{"compound": "monoclinic Cu3BaSi2", "space_group": "C2/m", "method": "r2SCAN", "average volume per atom [Å3/atom]": 18.9}
{"compound": "tetragonal Au7Sr2Sb", "space_group": "P-4m2", "method": "r2SCAN", "absolute value of the nuclear quadrupole coupling constant of antimony [MHz]": 212, "highest Sb NQR frequency [MHz]": 63.7}
{"compound": "tetragonal Pt4Mg4Sc5", "space_group": "I4/m", "method": "r2SCAN", "modulus of rigidity [GPa]": 22.3, "tensile modulus [GPa]": 61.8, "ν": 0.39, "crystallographic density Dx [g/cc]": 7.26, "bulk modulus B [GPa]": 91.5, "elastic anisotropy (universal index)": 1.4}
{"compound": "TiVH4", "space_group": "P4/mmm", "method": "r2SCAN", "real part of the dielectric constant at a wavelength of 633 nm": -1.8, "imaginary part of the dielectric function at 633 nm": 18}
{"compound": "monoclinic YbCaI4", "space_group": "C2/m", "method": "r²SCAN+rVV10", "distance to the convex hull [meV/atom]": 0.0, "cohesion energy [eV per atom]": 3.51, "crystallographic density Dx [g/cc]": 5.03, "formation enthalpy with spin-orbit coupling [eV per atom]": -1.758}
{"compound": "tetragonal In2LiKBr8", "space_group": "I-4m2", "method": "r²SCAN+rVV10 shifted to the HSE06 gap", "n(0)": 1.77, "high-frequency dielectric constant ε∞": 3.13, "n at 589 nm": 1.82, "optical birefringence (λ → ∞)": 0.100, "589 nm birefringence": 0.119, "Abbe coefficient": 22}
{"compound": "rhombohedral Sc8P3Se4S", "space_group": "R-3m", "method": "r2SCAN", "colour parameter L*": 55, "CIELAB a*": 1, "color parameter b*": -6, "C* value in CIELAB color space": 6}
{"compound": "monoclinic CrLi4SiO6", "space_group": "C2", "method": "HSE06", "theoretical energy band gap [eV]": 2.41}
{"compound": "tetragonal Zn2Sc3La", "space_group": "P4/mmm", "method": "r2SCAN", "zinc 3d occupation number per atom": 9.9, "occupied Zn 3d band center relative to the Fermi level [eV]": -7.19}
{"compound": "Ba2Pt7In12", "space_group": "P-6", "method": "r2SCAN", "barium 5p occupation number per atom": 5.9, "occupied Ba 5p band center relative to the Fermi level [eV]": -13.59, "platinum 5d occupation number per atom": 9.1, "occupied Pt 5d band center relative to the Fermi level [eV]": -3.32, "indium 5s occupation number per atom": 1.1, "occupied In 5s band center relative to the Fermi level [eV]": -5.83}
{"compound": "RbAg2CuSe2", "space_group": "Pnnm", "method": "r²SCAN+rVV10 shifted to the HSE06 gap", "n(0)": 2.64, "high-frequency dielectric constant ε∞": 6.95, "n at 589 nm": 3.39, "optical birefringence (λ → ∞)": 0.217, "589 nm birefringence": 0.759, "absorption threshold for vertical transitions at α = 1 μm⁻¹ [eV]": 1.98}
{"compound": "Pd6AuH3", "space_group": "P1", "method": "r2SCAN", "real part of the dielectric constant at a wavelength of 633 nm": -8.5, "imaginary part of the dielectric function at 633 nm": 18}